Calculated properties

Formula  System  Functional  Calculated band gap (at the transition state) [eV]
Pca2₁ Hf0.5Zr0.5O2 with 3.12% Al on cation sites and 1.56% H on anion sites  zero external stress, single Zr16Hf15AlO63H SQS cell, concerted ferroelectric switching via tetragonal geometry  HSE06 on r2SCAN+rVV10 geometries  5.90